Crystal & Space group & Functional & Computed band gap [eV] \\
\hline
IrLa₂O₁₂Ta₃ & P2₁ & r2SCANh & 2.83 \\
CsHfON & I212121 & HSE06 & 3.00 \\
Sr2PtO4 & P-62m & HSE06 & 2.41 \\
AtBa₈Bi₈Cl₃₉ & P1 & HSEsol & 2.89 \\